Calculated properties

Calculations on the adsorbed product of the step O-Mo(NtBu)2(NMe2)* + O → O-Mo(NtBu)2(NMeCH2)* + OH (earlier: Mo(NtBu)2(NMe2)2 binds at O-H and loses NMe2 as HNMe2) on α-cristobalite SiO2(101) surface with 4.9 single silanol groups per nm² (coverage = 0.61/nm2) with r2SCAN on r2SCAN+rVV10 geometries (remark: the product may have lower forms) yield a ΔE_vac relative to the adsorbate-free surface of -0.78 eV.